First-principles data

Task: estimate the r2SCAN+SOC result for a vanadium substitutional on Nb in a sheet of niobium oxide dibromide (site fraction 1/8).
Answer: ionization potential 5.9 eV

Task: estimate the r2SCAN+D3(BJ)-ATM result for the (11-20) facet of NaHgF3 (sodium mercury fluoride) [R3c] (5.9 Å thin film).
Answer: ionization potential 7.5 eV

Q: What does r2SCAN+D3(BJ) give for a two-dimensional structure of GaAlSe3 (gallium aluminum selenide) [Cmc21] (N = 2 layers)?
A: The ionization potential is 6.3 eV.

Q: What does DFT (r2SCAN) give for the (0001) facet of neptunium trichloride [P63/m] (4.2 Å thin film)?
A: The ionization potential is 5.2 eV.